KRhO2 (R-3m) by DFT (r2SCAN) → field gradient Vzz (O) -5.45 ×10²¹ V/m², field gradient's asymmetry (O) 0.00, quadrupole coupling size (O) 3.37 MHz, highest NQR line (O) 1.01 MHz
YZnAl2 (Cmcm) by DFT (r2SCAN) → bulk modulus 83 GPa
V3AuN (Imma) by DFT (r2SCAN) → volume 13 Å³/atom
NaAcPdO3 (Immm) by DFT (r2SCAN) → electrons per atom (filled shells, O 2p) 4.8, band centre from the valence band top (filled shells, O 2p) -2.88 eV
Sc3Ni (Pnma) by DFT (r2SCAN) → permittivity at 633 nm (ε1) -0.50, permittivity at 633 nm (ε2) 20
Au6Zn12Ga (R-3) by DFT (r2SCAN) → width of hyperbolic range 0.00 eV, mean interband ε2 from 800 to 2500 nm 58
Y3RhGa5 (P-62m) by DFT (r2SCAN) → energy of formation -0.8 eV/atom
Pa2U2Se7 (Imm2) by hybrid DFT (HSE06) → calculated band gap 0.2 eV
Y8Te4Se3S (R-3m) by r2SCAN+rVV10 → reflectance (450 nm) 23 %, reflectance (550 nm) 41 %, reflectance (633 nm) 50 %, reflectance (650 nm) 52 %
RbAuI2 (R-3m) by r2SCAN shifted to the HSE06 gap with spin–orbit coupling → refractive index at long wavelengths 1.68, electronic permittivity 2.84, refractive index at 589 nm 1.73, birefringence at long wavelengths 0.278, birefringence at 589 nm 0.316, Abbe number 23
MgGa2I8 (C2/m) by r2SCAN+rVV10 → mean electron mass 0.59 m_e
ordered Y5Ge1.5Si1.5 (P-62m) by DFT (r2SCAN) → electrons per atom (filled shells, Y 4d) 2.0, band centre from the Fermi level (filled shells, Y 4d) -1.87 eV, electrons per atom (filled shells, Ge 4s) 1.4, band centre from the Fermi level (filled shells, Ge 4s) -8.42 eV, electrons per atom (filled shells, Ge 4p) 3.2, band centre from the Fermi level (filled shells, Ge 4p) -2.15 eV
NiCu2Al3 (Cmmm) by DFT (r2SCAN) → states at the Fermi level per eV per atom of its element (Ni 3d) 0.17, states at the Fermi level per eV per atom of its element (Cu 3d) 0.038, states at the Fermi level per eV per atom of its element (Al 3p) 0.16
NaVTe2 (C2/m) by r2SCAN+rVV10 → energy of formation -0.8 eV/atom
Pd2Te3 (R-3) by DFT (r2SCAN) → bulk modulus 58 GPa
ordered SbTe0.5Se2.5 (Cmcm) by r2SCAN+rVV10 → electrons per atom (filled shells, Se 4p) 4.4, band centre from the Fermi level (filled shells, Se 4p) -2.49 eV